First-principles data

Q: What does r2SCAN give for the (011) surface plane of Ca<sub>4</sub>MgS<sub>5</sub> (space group Immm, orthorhombic) (half a plane of Mg termination above S)?
A: The occupied surface-state level above the bulk VBM is 0.13 eV and the scalar surface stress ½ Tr f (positive if tensile) is -0.3 N/m.

Task: estimate the r²SCAN with HSE06 band edges result for Na on Pd's site in Na2PdP2O7 (space group C2/c) (remark: further charges may be stable).
Answer: (0/1−) charge transition level above the VBM 1.49 eV and (0/1−) charge transition level below the CBM 2.21 eV

Q: What does r²SCAN with HSE06 band edges give for a vacant Ba site (VBa) in Ba<sub>2</sub>BiO<sub>4</sub> (space group P1, triclinic) (1a site (0, 0, 0), most favorable growth conditions for the defect) (remark: further charges may be stable)?
A: The formation energy with the Fermi level at midgap is 0.77 eV.

Q: What does r²SCAN+rVV10 give for YAsSe<sub>4</sub> (space group P-1, triclinic)?
A: The energy of exfoliation is 16.2 meV/Å^2, the layer exfoliation energy (ΔE<sub>exf</sub>) is 64 meV per atom, the monolayer ionization energy is 6.32 eV, the E<sub>vac</sub> − E<sub>CBM</sub> (monolayer) is 5.09 eV and the monolayer thickness t (top to bottom atomic plane) is 5.62 Å.

Task: estimate the r²SCAN with HSE06 band edges result for Mg on the Al site (MgAl) in Al<sub>4</sub>SiO<sub>8</sub> (space group C2/m, monoclinic) (Wyckoff site 4i, x = 0.24, y = 0, z = 0.64) (remark: further charges may be stable).
Answer: 300 K emission peak width (FWHM) for capture of a CBM electron by the 0 charge state 0.82 eV

Q: What does r2SCAN give for a neutral vacant Cu site (VCu) in CuNiCr<sub>4</sub>Se<sub>8</sub> (space group F-43m, cubic) (copper chemical potential at its upper limit)?
A: The E<sub>form</sub> is 1.00 eV.

Q: What does r²SCAN with HSE06 band edges give for Tl on the Pb site (TlPb) in Pb<sub>4</sub>ZrTi<sub>3</sub>O<sub>12</sub> (space group I4mm, tetragonal) (under the most favorable growth conditions for the defect) (remark: further charges may be stable)?
A: The E<sub>form</sub> at the VBM (q = +1) is 0.29 eV and the E<sub>form</sub> at the VBM (q = -1) is 1.77 eV.

Q: What does r²SCAN with HSE06 band edges give for Al vacancy in YAlTeO6 (space group P-31c)?
A: The 300 K emission peak width (FWHM) for capture of a CBM electron by the -2 charge state is 0.75 eV.

Task: estimate the r²SCAN with HSE06 band edges result for Si on B's site in CsBF4 (space group Pnma) (in the growth that favours it most).
Answer: formation energy with the Fermi level at midgap -0.03 eV

Task: estimate the r²SCAN+rVV10 result for Nb<sub>3</sub>TeBr<sub>4</sub>Cl<sub>3</sub> (space group P3m1, trigonal).
Answer: energy above the hull (EAH) 2 meV per atom, cohesive energy per atom 4.25 eV/atom, volumetric mass density 4.80 g/cc and spin-orbit-corrected formation energy per atom -1.276 eV/atom

Task: estimate the r2SCAN result for the (42-1) surface plane of Cu<sub>2</sub>Ru<sub>3</sub>O<sub>8</sub> (space group C2/m, monoclinic) (Cu termination above Ru<sub>3</sub>O<sub>8</sub>).
Answer: surface energy γ 1.10 J m-2

Task: estimate the r²SCAN+rVV10 result for the (310) surface plane of Ca<sub>5</sub>TeSe<sub>4</sub> (space group I4/m, tetragonal) (Ca termination above Ca<sub>3</sub>TeSe<sub>4</sub>, from the bulk band edges).
Answer: IP 4.91 eV